Simulation summary

Calculations on Sc2GaAlO6 (space group R3) with vdW-DF-cx (remark: doubtful: it includes the strain energy of another functional's geometry) yield a formation enthalpy of -3.1 eV per atom. Calculations on a sheet of indium sesquitelluride with PBEsol+D3 yield a DOS within ~0.2 eV of E_F of 0.400 states/eV per atom. With MS2, we obtain for InSn (space group P3m1) (2 + 2 superlattice) a DOS within ~0.4 eV of E_F of 0.503 states/eV per atom. Calculations on MoWGe2Si2 (space group Amm2, #38) (1 + 1 superlattice) with DFT-LDA yield a formation enthalpy of -0.3 eV per atom. With PET-OMAD-S+D3(BJ) (machine-learned potential), we obtain for a sheet of MoSSe (two layers, parallel, Se over Mo) an interlayer binding energy E_b of the two sheets of 0.869 J/m². Calculations on ordered W0.75Mo0.25 (space group P2/m, #10) with r2SCAN meta-GGA yield a cell volume per atom of 16 Å3/atom. With GGA-PBE, we obtain for a sheet of platinum disulphide (two layers, parallel, S over S) an electron affinity (EA) of 4.7 eV. With LAK, we obtain for ZrPtSi2 (space group Pmn21) a DOS within ~0.4 eV of E_F of 0.308 states/eV per atom. With GGA-PBE, we obtain for Sc2AlInN4 (space group I-4m2) (1 + 1 superlattice) a computed bandgap of 1.5 eV. With BLYP, we obtain for Ti2CoCu (space group P4/nmm) (remark: doubtful: it includes the strain energy of another functional's geometry) a formation enthalpy of -0.1 eV per atom. Calculations on CaC2-type barium dioxide with r2SCAN meta-GGA yield an electron band mass of 0.57 mₑ. Calculations on a sheet of iron dibromide (two layers, parallel, Br over Fe) with DFT-LDA yield a DOS within ~0.2 eV of E_F of 1.082 states/eV per atom, a degree of spin polarisation around E_F of -100 % and a largest local magnetic moment (spin contribution) of 3.441 μ_B. With r2SCAN+D3(BJ)+SOC, we obtain for a sheet of WSSe (two layers, parallel, S over Se) a computed smallest direct gap of 0.992 eV. Calculations on FeMoCo3Pt3 (space group P-4m2, #115) (1 + 1 superlattice) with GGA-PBE yield a cell volume per atom of 13 Å3/atom. Calculations on a sheet of elemental silicon (two layers, parallel, Si over a hollow) with DFT-LDA yield an interlayer binding energy E_b of the two sheets of 1.042 J/m². Calculations on W2TiRuIr4 (space group Pmm2, #25) (1 + 1 superlattice) with rSCAN yield a DOS within ~0.4 eV of E_F of 0.637 states/eV per atom. With GGA-PBE, we obtain for a sheet of platinic oxide (two layers, turned 180°, O over a deeper O) a computed bandgap of 1.5 eV. With HSE06@PBE, we obtain for a sheet of indium(II) selenide (two layers, turned 180°, Se over In) a computed bandgap of 1.7 eV. Calculations on MnCoPt3Ni3 (space group Pmm2) (1 + 1 superlattice) with r2SCAN meta-GGA yield a net magnetic moment μ of 1.2 Bohr magnetons per atom. Calculations on ordered AlSb0.25As0.75 (space group P3m1, #156) with PET-MAD-S 1.6 (machine-learned potential) yield a formation enthalpy of -0.5 eV per atom. With GGA-PBEsol, we obtain for Cs2WBr3Cl3 (space group R-3m, #166) (2 + 2 superlattice) (remark: doubtful) a DOS within ~0.4 eV of E_F of 0.777 states/eV per atom. Calculations on ordered Cd0.5Hg0.5As2 (space group F222, #22) (1 + 1 superlattice) with PET-OMAD-S (machine-learned potential) yield a cell volume per atom of 25 Å3/atom. Calculations on BaCaAl4Pb2Si2 (space group P3m1, #156) (2 + 2 superlattice) with GGA-PBE yield a formation enthalpy of -0.1 eV per atom. Calculations on NbVO4 (space group Cmmm) (1 + 1 superlattice) with DFT-LDA (remark: doubtful: it includes the strain energy of another functional's geometry) yield a formation enthalpy of -2.8 eV per atom.